When the W/o-Hf0.5Zr0.5O2/W stack in short circuit ((001)-oriented Pca2_1 film, (110)-oriented metal) (8 cation planes thick, ordered alloy, bcc W strained to fit the film, abrupt single-domain model, polarization counted from cubic fluorite, with Sr in place of all the outermost cations and 1 O removed for each outermost cation at its top interface, at the top electrode) is calculated with PBEsol with a finer k-mesh on r2SCAN+rVV10 geometries (remark: the same calculation in r2SCAN+rVV10 missed its lab check; includes any change in the interface's bonding), the electron barrier change ΔΦn upon polarization switching (away from the electrode minus toward it) is -1.43 eV. We ran PBEsol on r2SCAN+rVV10 geometries on the Mo/o-Hf0.5Zr0.5O2/Mo stack in short circuit ((001)-oriented Pca2_1 film, (110)-oriented metal) (8 cation planes thick, ordered alloy, bcc Mo strained to fit the film, abrupt single-domain model, polarization counted from cubic fluorite, with 1/6 O added for each outermost cation at its top interface, at the top electrode) (remark: the same calculation in r2SCAN+rVV10 missed its lab check; includes any change in the interface's bonding) and found that its electron barrier change ΔΦn upon polarization switching (away from the electrode minus toward it) is -0.22 eV. When the Ir(111)/Pca2_1-Hf0.5Zr0.5O2(111)/Ir(111) junction in short circuit (6 cation planes thick, ordered alloy, fcc Ir strained to fit the film, abrupt single-domain model, polarization counted from cubic fluorite, with 1 O removed for each outermost cation at its top interface, at the bottom electrode) is calculated with r2SCAN+rVV10 (remark: this method missed its lab check; includes any change in the interface's bonding), the electron barrier change ΔΦn upon polarization switching (away from the electrode minus toward it) is -0.20 eV and the effective charge-screening length l_eff is -0.029 Å. When a shorted Hf0.5Zr0.5O2 FeCAP (Pca21 phase, (001) orientation) with RuAl(110) on both sides (8 cation planes thick, ordered alloy, CsCl-type RuAl strained to fit the film, abrupt single-domain model, polarization counted from cubic fluorite, with 1 O removed for each outermost cation at its top interface, at the bottom electrode) is calculated with PBEsol on r2SCAN+rVV10 geometries (remark: the same calculation in r2SCAN+rVV10 missed its lab check; a band edge may be pinned at the Fermi level; includes any change in the interface's bonding), the electron barrier change ΔΦn upon polarization switching (away from the electrode minus toward it) is -0.33 eV. When an orthorhombic (Pca2_1) Hf0.5Zr0.5O2(001) ferroelectric capacitor with N-terminated TiN(111) electrodes at zero bias (8 cation planes thick, ordered alloy, rock-salt TiN strained to fit the film, abrupt single-domain model, polarization counted from cubic fluorite) is calculated with r2SCAN+rVV10 (remark: this method missed its lab check; an electrode reconstructed; includes any change in the interface's bonding), the electron barrier change ΔΦn upon polarization switching (away from the electrode minus toward it) is -1.51 eV and the effective charge-screening length l_eff is -0.092 Å. When the Ru/o-Hf0.5Zr0.5O2/Ru stack in short circuit ((111)-oriented Pca2_1 film, (0001)-oriented metal) (6 cation planes thick, ordered alloy, hcp Ru strained to fit the film, abrupt single-domain model, polarization counted from cubic fluorite, with Sn in place of all the outermost cations at its top interface, at the top electrode) is calculated with LDA on r2SCAN+rVV10 geometries (remark: the same calculation in r2SCAN+rVV10 missed its lab check; includes any change in the interface's bonding), the electron barrier change ΔΦn upon polarization switching (away from the electrode minus toward it) is 0.28 eV. When a shorted capacitor of polar (Pca21) ZrO2 (111) between Ru(0001) electrodes (6 cation planes thick, hcp Ru strained to fit the film, abrupt single-domain model, polarization counted from cubic fluorite, with 1/2 O removed and 1/2 F added for each outermost cation at its top interface, at the top electrode) is calculated with TASK on r2SCAN+rVV10 geometries (remark: the same calculation in r2SCAN+rVV10 missed its lab check; includes any change in the interface's bonding), the electron barrier change ΔΦn upon polarization switching (away from the electrode minus toward it) is -0.36 eV. When the Pt(111)/Pca2_1-Hf0.5Zr0.5O2(111)/Pt(111) junction in short circuit (6 cation planes thick, ordered alloy, fcc Pt strained to fit the film, abrupt single-domain model, polarization counted from cubic fluorite, with 1/2 O removed and 1/2 N added for each outermost cation at its top interface, at the bottom electrode) is calculated with PBEsol on r2SCAN+rVV10 geometries (remark: the same calculation in r2SCAN+rVV10 missed its lab check; an electrode reconstructed; includes any change in the interface's bonding), the electron barrier change ΔΦn upon polarization switching (away from the electrode minus toward it) is 0.06 eV.